Simulation summary

1. rock-salt AsSc: r2SCAN meta-GGA average atomic basin volume of scandium from Bader analysis 11.1 Å3, average atomic basin volume of arsenic from Bader analysis 30.0 Å3
2. NiO8PdV2 (space group #164): r2SCAN+U average atomic basin volume of nickel from Bader analysis 9.0 Å3, average atomic basin volume of palladium from Bader analysis 11.1 Å3, average atomic basin volume of vanadium from Bader analysis 8.0 Å3, average atomic basin volume of oxygen from Bader analysis 14.0 Å3
3. LaMg9Y2 (space group #166): r2SCAN meta-GGA average atomic basin volume of lanthanum from Bader analysis 30.9 Å3, average atomic basin volume of yttrium from Bader analysis 23.7 Å3, average atomic basin volume of magnesium from Bader analysis 24.6 Å3
4. C2H5ClN4 (space group P21/c): r2SCAN+rVV10 average atomic basin volume of carbon from Bader analysis 8.6 Å3, average atomic basin volume of hydrogen from Bader analysis 3.7 Å3, average atomic basin volume of nitrogen from Bader analysis 13.3 Å3, average atomic basin volume of chlorine from Bader analysis 34.4 Å3
5. Pt3RhSb8 (space group #148): r2SCAN meta-GGA average atomic basin volume of rhodium from Bader analysis 19.5 Å3, average atomic basin volume of platinum from Bader analysis 22.9 Å3, average atomic basin volume of antimony from Bader analysis 23.1 Å3
6. Cu4Y3Zn2 (space group #38): r2SCAN meta-GGA average atomic basin volume of yttrium from Bader analysis 15.9 Å3, average atomic basin volume of copper from Bader analysis 19.7 Å3, average atomic basin volume of zinc from Bader analysis 19.0 Å3
7. B2Cu2Rh5Si (space group #127): r2SCAN meta-GGA average atomic basin volume of rhodium from Bader analysis 14.7 Å3, average atomic basin volume of copper from Bader analysis 11.0 Å3, average atomic basin volume of silicon from Bader analysis 9.7 Å3, average atomic basin volume of boron from Bader analysis 6.5 Å3
8. CoZnZr3 (space group #12): r2SCAN meta-GGA average atomic basin volume of zirconium from Bader analysis 17.9 Å3, average atomic basin volume of cobalt from Bader analysis 19.6 Å3, average atomic basin volume of zinc from Bader analysis 22.2 Å3
9. CrMnTiW (space group #216): r2SCAN meta-GGA average atomic basin volume of titanium from Bader analysis 9.3 Å3, average atomic basin volume of tungsten from Bader analysis 18.4 Å3, average atomic basin volume of chromium from Bader analysis 12.3 Å3, average atomic basin volume of manganese from Bader analysis 13.4 Å3
10. Fe2NiO9Sr3 (space group #164): r2SCAN+U average atomic basin volume of strontium from Bader analysis 14.9 Å3, average atomic basin volume of nickel from Bader analysis 7.3 Å3, average atomic basin volume of iron from Bader analysis 6.4 Å3, average atomic basin volume of oxygen from Bader analysis 11.5 Å3
11. Rb2K5Au3O2 (space group I4/mmm): r2SCAN meta-GGA average atomic basin volume of rubidium from Bader analysis 31.1 Å3, average atomic basin volume of potassium from Bader analysis 21.9 Å3, average atomic basin volume of gold from Bader analysis 53.1 Å3, average atomic basin volume of oxygen from Bader analysis 20.9 Å3
12. H6Sr2Tc (space group #225): r2SCAN meta-GGA average atomic basin volume of strontium from Bader analysis 18.6 Å3, average atomic basin volume of technetium from Bader analysis 17.3 Å3, average atomic basin volume of hydrogen from Bader analysis 9.9 Å3
13. Ca2GaIn3Zn4 (space group #115): r2SCAN meta-GGA average atomic basin volume of calcium from Bader analysis 15.4 Å3, average atomic basin volume of zinc from Bader analysis 20.3 Å3, average atomic basin volume of indium from Bader analysis 27.3 Å3, average atomic basin volume of gallium from Bader analysis 22.2 Å3
14. La3Sb2Y (space group #71): r2SCAN+rVV10 average atomic basin volume of lanthanum from Bader analysis 28.2 Å3, average atomic basin volume of yttrium from Bader analysis 22.4 Å3, average atomic basin volume of antimony from Bader analysis 42.2 Å3
15. C11H22INO2 (space group P21): r2SCAN+rVV10 average atomic basin volume of carbon from Bader analysis 7.7 Å3, average atomic basin volume of hydrogen from Bader analysis 6.1 Å3, average atomic basin volume of oxygen from Bader analysis 16.1 Å3, average atomic basin volume of nitrogen from Bader analysis 7.2 Å3, average atomic basin volume of iodine from Bader analysis 57.8 Å3
16. ScTe5 (space group #63): r2SCAN+rVV10 average atomic basin volume of scandium from Bader analysis 11.5 Å3, average atomic basin volume of tellurium from Bader analysis 37.6 Å3
17. C-type RhP3O9 (space group Cc): r2SCAN meta-GGA average atomic basin volume of rhodium from Bader analysis 11.7 Å3, average atomic basin volume of phosphorus from Bader analysis 2.8 Å3, average atomic basin volume of oxygen from Bader analysis 14.9 Å3
18. AuInSe2 (space group P42/m): r2SCAN+rVV10 average atomic basin volume of gold from Bader analysis 32.1 Å3, average atomic basin volume of indium from Bader analysis 19.1 Å3, average atomic basin volume of selenium from Bader analysis 34.3 Å3
19. Ca2Ga3Ge (space group #8): r2SCAN meta-GGA average atomic basin volume of calcium from Bader analysis 14.4 Å3, average atomic basin volume of gallium from Bader analysis 23.5 Å3, average atomic basin volume of germanium from Bader analysis 27.7 Å3
20. Hf2Mo3Si4 (space group #14): r2SCAN meta-GGA average atomic basin volume of hafnium from Bader analysis 13.7 Å3, average atomic basin volume of molybdenum from Bader analysis 15.6 Å3, average atomic basin volume of silicon from Bader analysis 16.0 Å3
21. Al2GeTi6 (space group #189): r2SCAN meta-GGA average atomic basin volume of titanium from Bader analysis 13.5 Å3, average atomic basin volume of aluminum from Bader analysis 23.2 Å3, average atomic basin volume of germanium from Bader analysis 23.3 Å3
22. orthorhombic AlKO2: r2SCAN meta-GGA average atomic basin volume of potassium from Bader analysis 18.3 Å3, average atomic basin volume of aluminum from Bader analysis 3.5 Å3, average atomic basin volume of oxygen from Bader analysis 17.6 Å3
23. Fe2Pd8Pt (space group #12): r2SCAN meta-GGA average atomic basin volume of iron from Bader analysis 10.5 Å3, average atomic basin volume of palladium from Bader analysis 15.3 Å3, average atomic basin volume of platinum from Bader analysis 17.3 Å3
24. Bi2HgSn2 (space group #12): r2SCAN+rVV10 average atomic basin volume of mercury from Bader analysis 26.8 Å3, average atomic basin volume of tin from Bader analysis 27.0 Å3, average atomic basin volume of bismuth from Bader analysis 31.5 Å3
25. C7H8CdN4O5S (space group #4): r2SCAN+rVV10 average atomic basin volume of cadmium from Bader analysis 14.9 Å3, average atomic basin volume of carbon from Bader analysis 9.8 Å3, average atomic basin volume of oxygen from Bader analysis 16.6 Å3, average atomic basin volume of nitrogen from Bader analysis 13.5 Å3, average atomic basin volume of hydrogen from Bader analysis 4.4 Å3, average atomic basin volume of sulfur from Bader analysis 3.6 Å3
26. LaNi2P2Sr (space group #164): r2SCAN meta-GGA average atomic basin volume of strontium from Bader analysis 18.3 Å3, average atomic basin volume of lanthanum from Bader analysis 20.6 Å3, average atomic basin volume of nickel from Bader analysis 16.0 Å3, average atomic basin volume of phosphorus from Bader analysis 23.1 Å3
27. Ca2Ir2Sn (space group #15): r2SCAN meta-GGA average atomic basin volume of calcium from Bader analysis 13.9 Å3, average atomic basin volume of iridium from Bader analysis 29.5 Å3, average atomic basin volume of tin from Bader analysis 25.2 Å3
28. DyRu4B4 (space group I41/acd): r2SCAN meta-GGA average atomic basin volume of dysprosium from Bader analysis 14.1 Å3, average atomic basin volume of ruthenium from Bader analysis 14.6 Å3, average atomic basin volume of boron from Bader analysis 7.8 Å3
29. Al2LaNi2 (space group #129): r2SCAN meta-GGA average atomic basin volume of lanthanum from Bader analysis 21.4 Å3, average atomic basin volume of nickel from Bader analysis 22.7 Å3, average atomic basin volume of aluminum from Bader analysis 10.7 Å3
30. AlBa2Pd6Sn (space group #12): r2SCAN meta-GGA average atomic basin volume of barium from Bader analysis 27.0 Å3, average atomic basin volume of palladium from Bader analysis 24.0 Å3, average atomic basin volume of aluminum from Bader analysis 8.8 Å3, average atomic basin volume of tin from Bader analysis 23.3 Å3
31. AcReH9 (space group P63/mmc): r2SCAN meta-GGA average atomic basin volume of actinium from Bader analysis 23.6 Å3, average atomic basin volume of rhenium from Bader analysis 13.7 Å3, average atomic basin volume of hydrogen from Bader analysis 7.0 Å3
32. La3Rh4Sn13 (space group Pm-3n): r2SCAN meta-GGA average atomic basin volume of lanthanum from Bader analysis 22.4 Å3, average atomic basin volume of rhodium from Bader analysis 20.9 Å3, average atomic basin volume of tin from Bader analysis 24.7 Å3